Calculated properties

titanium nitride (#225), Ca dissolved, rich limits from the elemental reference phases or the onset of spontaneous vacancy formation, neglecting secondary compound phases by PBEsol on r2SCAN geometries (remark: the same calculation in r2SCAN missed its lab check) -> equilibrium E<sub>a</sub> for Ti-vacancy-assisted diffusion from the ground-state site, Ti-rich 6.38 eV, N-rich equilibrium activation enthalpy of diffusion via V_Ti, with its most stable site as the zero of energy 3.84 eV
pentatitanium trisilicide (#193), Cr dissolved, rich limits from the elemental reference phases or the onset of spontaneous vacancy formation, neglecting secondary compound phases by optB86b-vdW on r2SCAN geometries (remark: the same calculation in r2SCAN missed its lab check) -> equilibrium E<sub>a</sub> for Ti-vacancy-assisted diffusion from the ground-state site, Ti-rich 5.81 eV, Si-rich equilibrium activation enthalpy of diffusion via V_Ti, with its most stable site as the zero of energy 4.57 eV
RuTi (#221), Os dissolved, rich limits from the elemental reference phases or the onset of spontaneous vacancy formation, neglecting secondary compound phases by optB86b-vdW on r2SCAN geometries (remark: the same calculation in r2SCAN missed its lab check; may not be converged with the cell's size; this route is in doubt) -> Ru-rich equilibrium activation enthalpy of diffusion via V_Ti, with its most stable site as the zero of energy 5.88 eV, equilibrium E<sub>a</sub> for Ti-vacancy-assisted diffusion from the ground-state site, Ti-rich 10.47 eV
TiC (Fm-3m), dissolved K, rich limits set by the pure elements or spontaneous vacancies, ignoring other compounds by r²SCAN (remark: this method missed its lab check; this route is in doubt) -> equilibrium E<sub>a</sub> for Ti-vacancy-assisted diffusion from the ground-state site, Ti-rich 5.46 eV, C-rich equilibrium activation enthalpy of diffusion via V_Ti, with its most stable site as the zero of energy 4.66 eV